{"compound": "magnesium oxide (MgO)", "space_group": "No. 225", "system": "platinum replacing magnesium (PtMg), charge 0, spin 1, about Oh symmetry", "method": "r2SCAN on HSE06 geometries", "net spin on all the Mg atoms [electrons]": 0.02, "net spin on all the O atoms [electrons]": 0.67, "net spin on all the Pt atoms [electrons]": 1.31}